DFT results

the learned potential PET-MAD, at its own relaxed structure and not DFT's run on Sc2TcIn (P4/mmm) finished: equilibrium volume predicted by a machine-learned interatomic potential = 19.43 Å³ per atom, formation energy from a machine learning potential at its own optimized geometries = -0.441 eV/atom, machine-learned force field energy above the hull of competing phases at MLFF-optimised geometries = 7 meV per atom
r²SCAN run on orthorhombic Sr2WO5 (No. 33) finished: net spin moment = 0.00 Bohr magnetons per atom
r2SCAN+rVV10 run on orthorhombic CdCl2·H2O (No. 62) finished: density = 3.48 g/cc, cohesive energy = 3.14 eV/atom
r²SCAN run on orthorhombic TiMoB2O8 (No. 51), no spin finished: density = 4.81 g/cc, cohesive energy = 6.29 eV/atom
r²SCAN run on cubic Ag3AuSe2 (No. 214) finished: optical dielectric constant = 13.34
GGA-PBE run on cubic LuIrH3 (No. 221) finished: density = 12.68 g/cc, formation energy ΔE_cp relative to the most competing phases = 75 meV per atom, cohesive energy = 4.05 eV/atom, DOS at the Fermi level = 0.27 per eV per atom
r²SCAN run on monoclinic K2WO4 (No. 12) finished: density = 4.23 g/cc, formation energy ΔE_cp relative to the most competing phases = -105 meV per atom, cohesive energy = 5.38 eV/atom [experiment: density 4.208 g/cm³ (monoclinic)]
HSE run on rhombohedral Li3Th(CN2)3(N3) (No. 166) finished: calculated VBM–CBM gap = 4.84 eV